Computed values

| Formula | Space group | System | Method | Voronoi atomic spin population ρ [electrons] |
|---|---|---|---|---|
| diamond cubic silicon | Fd3̄m | substitutional aluminum dopant next to an interstitial chromium atom, charge +1, spin 2, about Cs symmetry, nucleus: Si with 3 Si at 2.34 to 2.39 Å, 1 Al at 2.47 Å and 1 Cr at 2.75 Å, 2.75 Å from the atom with the most spin | PBEsol on HSE06 geometries | 0.078 |
| 4H-silicon carbide | - | silicon-site chromium, 4H polytype, charge 0, spin 1, on the quasi-cubic site of Si, about C3v symmetry, nucleus: Si with 4 C at 1.88 to 1.89 Å, 5.07 Å from the atom with the most spin | PBEsol on HSE06 geometries | 0.000 |